First-principles data

We ran PBEsol on a neutral Sr vacancy in BaSr2Ti3O9 (space group P4/mmm) (30-atom cell, from the pure elements) (remark: doubtful: the cell's symmetry or starting geometry may have kept it from a lower structure) and found that its E_f is 9.00 eV.
We ran PET-OMAD-S (machine-learned potential) on a neutral Hf monovacancy (next to 4 Ge) in hafnium germanide (Hf3Ge) (space group #1) (supercell size: 32 atoms, chemical potential limit: Hf-rich) and found that its E_f is 3.11 eV.